Simulation summary

When the (100) surface of Rb2MnHgCl6 (Fm-3m) (10.8 Å film) is calculated with PBEsol (remark: not the ground state), the WF is 5.07 eV.

We ran r2SCAN on the (100) surface of La3Pt3Ni (Imm2) (10.1 Å film) and found that its WF is 3.30 eV.